First-principles data

BaO6SrZr2 [Amm2]
functional: SCAN
conduction-band effective mass: 0.54 m0

AuMo2O8Sb [P2]
functional: LDA
conduction-band effective mass: 1.23 m0